Crystal, Space group, Case, Method, Remark, Result
lautite (CuAsS), Pnma, -, r²SCAN + SOC, "The undoped crystal's own electrons and holes change the coefficient by 10 μV/K or more up to 10¹⁹ per cm³ at 300 K, up to 10²⁰ at 600 K and up to 10²⁰ at 900 K, and the second set's often at heavier doping and lower temperature too. Those values, of which some even have their sign reversed, hang on the overlap, and on giving electrons and holes the same relaxation time. r2SCAN can close a real gap. HSE06 gives these bands a gap of 0.57 eV", undoped Seebeck coefficient with scattering by density of states (900 K) -12 μV/K
rhombohedral BaNb₂O₃(PO₄)₂, "R-3c, #167", p-type conduction, r²SCAN + SOC, "The holes are so heavy that they may hop rather than move in bands, which the calculation assumes", Seebeck coefficient at 600 K (doping 1e+18 per cm³) 815 μV/K; Seebeck coefficient at 600 K (doping 1e+19 per cm³) 617 μV/K; Seebeck coefficient at 600 K (doping 1e+20 per cm³) 419 μV/K; Seebeck coefficient at 600 K (doping 1e+21 per cm³) 225 μV/K
Al (111)/ML TiS₃, -, -, r²SCAN+rVV10, the sheet didn't stay whole, change of vacuum level on adding the sheet 0.833 eV
PbCl2-type thorium disulfide, "Pnma, #62", -, r²SCAN + SOC, -, undoped Seebeck coefficient (900 K) -7 μV/K